Simulation summary

CoNi3Ge2Si2 in Pm, no. 6; r2SCAN meta-GGA; shortest center-to-vertex distance in the Co coordination polyhedron: 2.236 Å; maximum distance from Co to its first-shell neighbors: 2.833 Å